{"formula": "NiSi", "sg": "Pnma, No. 62", "case": "randomly distributed substitutional Mg on Si sites, 24% of Si sites, equivalent to 12.0 per 100 total lattice sites", "xc": "r²SCAN on PBEsol geometries", "remark": "a cell changed shape, which a film might not allow", "density of states at the Fermi level [states/(eV atom)]": 0.30}
{"formula": "TaC", "sg": "Fm-3m, No. 225", "case": "free-standing [111] NW (diameter 0.61 nm), Ta10C10 per period, 20 atoms in total", "xc": "PBEsol on rescaled r²SCAN geometries", "density of states at the Fermi level [states/(eV atom)]": 0.761}